First-principles data

At the PET-MAD-S 1.6 (machine-learned potential) level, tellurium-site iodine (site 4 of 7) in Cd2Hg4ZnTe7 (No. 8) (1 in 21) shows a substitution energy of 0.0 eV.

According to r2SCAN+rVV10, nickel-site platinum in Ru2NiB2 (No. 127) (1 in 8) has a substitution energy of 1.0 eV.

According to LDA, zinc-site copper (next to 3 Hf, 8 Ni and 3 Zn) in HfNi3Zn2 (No. 164) (1 in 12) (remark: doubtful: it includes the strain energy of another functional's geometry) has a substitution energy of 0.5 eV.

At the GGA-PBEsol level, silver-site lithium (site 2 of 3) in Ca4MgAg3 (No. 123) (1 in 12) shows a substitution energy of 0.4 eV.

According to SevenNet-l3i5 (machine-learned potential), sulfur-site chlorine (next to 1 Sb) in Rb2Ba3Cu2Sb2S10 (No. 2) (1 in 20) has a substitution energy of -1.1 eV.

At the r2SCAN+D3(BJ)-ATM level, Lu substituting for Hf in HfZr2S4Se2 (P3m1) (1 in 4) (remark: doubtful) shows a substitution energy of 0.2 eV.

According to r2SCAN+rVV10, iridium-site manganese in D019 MoIr3 (1 in 18) has a substitution energy of 0.4 eV.

According to r²SCAN, Nb substituting for Zn in orthorhombic ZnGeN2 (Pna21) (1 in 8) (remark: doubtful: it includes the strain energy of another functional's geometry) has a substitution energy of 2.7 eV.

According to GGA-PBEsol, copper-site zinc in stannite Cu2HgGeS4 (No. 121) (1 in 8) has a substitution energy of 0.0 eV.

According to PET-OMat-S (machine-learned potential), manganese-site silver in MnCo2Ge (No. 225) (1 in 8) has a substitution energy of 2.0 eV.

According to MACE-MPA-0 (machine-learned potential), carbon-site antimony (5-fold site) in rhombohedral aluminium carbide (No. 166) (1 in 27) has a substitution energy of 4.8 eV.

According to GGA-PBEsol, zirconium-site hafnium in ZrInSeS (No. 160) (1 in 7) has a substitution energy of 0.1 eV.